Task: estimate the AM05 result for orthorhombic Ti$_{2}$NbAl$_{3}$ in Cmmm.
Answer: volume 16.0 Å³/atom